DFT results

At the r2SCAN ΔSCF on r2SCAN+rVV10 geometries level, a surface Hf atom (bonded to 6 O, and to C of the adsorbate; 0.9 Å below the adsorbate-free surface's top heavy atom; one of 2 alike) beside the adsorbed product of the step CCTBA → CO* + C11H10Co2O5* (CCTBA dissociates at its Co-C bond) on clean monoclinic HfO<sub>2</sub>(-111) surface (surface concentration Γ = 0.76 nm⁻²) (remark: its lab check passed, but had no case like this; its calibration, in a metal, may not carry over; the product may have lower forms; less sure, as electrons probably drifted into a level that the hole pulls down; less sure for a transition metal in a compound) shows a Hf 4f7/2 BE (vs. E<sub>vac</sub> of the adsorbate-free surface, one-point calibration to experiment) of 21.42 eV.
At the PBEsol ΔSCF on r2SCAN+rVV10 geometries level, a Hf atom (bonded to 4 N, and to 2 Ru of the surface) of intact adsorbed Hf(NEt2)4 on bare Ru(0001) (coverage 0.63 per nm²) (remark: its lab check passed, but had no case like this; its calibration, in a metal, may not carry over; less sure for a transition metal in a compound) shows a Hf 4f7/2 core-level binding energy (CLBE, Fermi-level reference, aligned to one measured peak) of 15.04 eV.
According to PBEsol ΔSCF on r2SCAN+rVV10 geometries, a Hf atom (bonded to 3 N and 5 C) of intact adsorbed HfCp(NMe2)3 on bare Al(111) (coverage 0.91 per nm²) (remark: its lab check passed, but had no case like this; its calibration, in a metal, may not carry over; the hole is probably overscreened in this small cell; a charge-transfer final state, so the main line may lie higher; less sure for a transition metal in a compound) has a Hf 4f7/2 core-level binding energy (CLBE, Fermi-level reference, aligned to one measured peak) of 16.20 eV.
According to HSE06 ΔSCF on r2SCAN+rVV10 geometries, a Hf atom (bonded to 4 O, and to O of the surface) of intact adsorbed Hf(OiPr)4 on non-crystalline SiO<sub>2</sub> carrying 4.1 OH per nm² of surface (surface concentration Γ = 0.34 nm⁻²) (remark: its lab check passed, but had no case like this; one small patch, and a learned potential made the glass; the surface is metastable, as it has a lower form; its calibration, in a metal, may not carry over; at best metastable, as a reacted form is lower; less sure for a transition metal in a compound) has a Hf 4f7/2 BE (vs. E<sub>vac</sub> of the adsorbate-free surface, one-point calibration to experiment) of 21.41 eV.
According to RPBE ΔSCF on r2SCAN+rVV10 geometries, a Hf atom (bonded to 4 Cl, and to 3 Pd of the surface) of intact adsorbed HfCl4 on bare Pd(111) slab (surface concentration Γ = 0.95 nm⁻²) (remark: its lab check passed, but had no case like this; its calibration, in a metal, may not carry over; less sure for a transition metal in a compound) has a Hf 4f7/2 core-level binding energy (CLBE, Fermi-level reference, aligned to one measured peak) of 15.59 eV.